Calculated properties

r2SCAN+rVV10 run on LiReO3 (R3c), (11-20) surface, 5.1 Å film (remark: doubtful: it includes the strain energy of another functional's geometry) finished: surface energy = 1.48 J/m²
MACE-MPA-0 (machine-learned potential) run on MgHgBeS3 (P3m1), (11-20) surface, 3.9 Å film finished: surface energy = 0.18 J/m²
LDA run on Ag2Au4Ca (101) (#139), 8.5 Å thin film (remark: doubtful: it includes the strain energy of another functional's geometry) finished: surface energy = 1.29 J/m²
r2SCAN+D3(BJ)-ATM run on Al2GaAs2Sb (010) (#44), 6.2 Å thin film finished: surface energy = 0.99 J/m²
AM05 run on VTiW2O8 (100) (#44), 10.1 Å thin film (remark: doubtful: it includes the strain energy of another functional's geometry) finished: surface energy = 0.94 J/m²
r2SCAN+SOC run on InAuPd4 (100) (#12), 12.6 Å thin film (remark: doubtful: it includes the strain energy of another functional's geometry) finished: surface energy = 1.57 J/m²
r2SCAN run on Al3Ag7 (001) (#2), 14.0 Å thin film (remark: doubtful: it includes the strain energy of another functional's geometry) finished: surface energy = 1.20 J/m²
TM run on MgAuZn2 (I-4m2), (100) surface, 12.2 Å film (remark: doubtful: it includes the strain energy of another functional's geometry) finished: surface energy = 1.26 J/m²
r2SCAN run on ZnBeSe2 (010) (#26), 19.8 Å thin film finished: surface energy = 0.47 J/m²
PBEsol run on SnPb4SSe4 (100) (#87), 19.1 Å thin film finished: surface energy = 0.37 J/m²
MACE-MPA-0 (machine-learned potential) run on Li2CaGe (Fm-3m), (110) surface, 6.9 Å film finished: surface energy = 0.71 J/m²
PBEsol run on ZnCoRhTa (110) (#216), 6.4 Å thin film finished: surface energy = 2.25 J/m²
r2SCAN+D4 run on Hg4BeTe5 (010) (#8), 4.5 Å thin film (remark: doubtful: it includes the strain energy of another functional's geometry) finished: surface energy = 0.20 J/m²
PBEsol run on Zn3Pd2Ti (110) (#99), 4.5 Å thin film finished: surface energy = 1.30 J/m²
PET-OMat-S (machine-learned potential) run on Cu2NiLa (11-20) (#160), 4.1 Å thin film finished: surface energy = 1.24 J/m²
SevenNet-0 (machine-learned potential) run on BiO2 (bismuth dioxide) (#15), (001) slab, 11.9 Å thin film finished: surface energy = 0.82 J/m²
HSE06 run on Sn4Pt2Ir (11-20) (#166), 10.6 Å thin film (remark: doubtful: it includes the strain energy of another functional's geometry) finished: surface energy = 1.12 J/m²
r2SCAN run on AlInS2 (110) (#12), 15.2 Å thin film (remark: doubtful: it includes the strain energy of another functional's geometry) finished: surface energy = 0.67 J/m²
SevenNet-l3i5 (machine-learned potential) run on Ir4Mn (110) (#87), 8.5 Å thin film (remark: not the ground state) finished: surface energy = 2.59 J/m²
CHGNet 0.3.0 (machine-learned potential) run on NiCo4Ru (110) (#38), 4.3 Å thin film finished: surface energy = 1.84 J/m²
LDA run on SrRuPF (P4/nmm), (101) surface, 14.5 Å film (remark: doubtful: it includes the strain energy of another functional's geometry) finished: surface energy = 1.37 J/m²
PET-OMAD-S (machine-learned potential) run on Nb3B4 (010) (#71), 6.6 Å thin film finished: surface energy = 3.54 J/m²
HSE06 run on HfTi6Sn4 (R-3m), (10-11) surface, 9.5 Å film (remark: doubtful: it includes the strain energy of another functional's geometry) finished: surface energy = 1.73 J/m²
SevenNet-l3i5 (machine-learned potential) run on HfLa2MgO6 (11-20) (#148), 8.6 Å thin film (remark: doubtful: the cells may differ in a second way, such as a distortion that only some of them made, so their differences needn't come from the stated change) finished: surface energy = 0.96 J/m²
vdW-DF2 run on Ag5Pt2 (001) (#12), 12.4 Å thin film (remark: doubtful: it includes the strain energy of another functional's geometry) finished: surface energy = 0.66 J/m²
PET-OMat-S (machine-learned potential) run on Sn2Ni8Sb (001) (#71), 16.4 Å thin film finished: surface energy = 1.77 J/m²
r2SCAN+rVV10 run on TaW4Mo (P21/m), (010) surface, 8.9 Å film finished: surface energy = 3.71 J/m²
PBEsol+SOC run on rock-salt uranium antimonide (001), 12.2 Å thin film finished: surface energy = 0.81 J/m²
PBEsol run on AuAg5 (P4/mmm), (110) surface, 4.1 Å film finished: surface energy = 1.16 J/m²
HISS run on YAlC (Cmcm), (110) surface, 6.5 Å film (remark: doubtful: it includes the strain energy of another functional's geometry) finished: surface energy = 2.04 J/m²
PBEsol run on Ti5WCo4 (P4/mmm), (101) surface, 11.8 Å film finished: surface energy = 2.88 J/m²
MACE-MPA-0 (machine-learned potential) run on InK4Br5 (001) (#87), 6.5 Å thin film finished: surface energy = 0.09 J/m²